HSE03 predicts that Ni₅Co₂Sn (I4/mmm) (at 2.5 GPa) has a DOS within ~0.2 eV of E_F of 0.402 states/eV per atom, an electron spin polarization in an energy window around E_F of -38.35 % and a maximum site-projected spin moment of 2.247 μB.

HSE predicts that Ti₃Ni₄ (I4/mmm) has a DOS within ~0.2 eV of E_F of 0.629 states/eV per atom.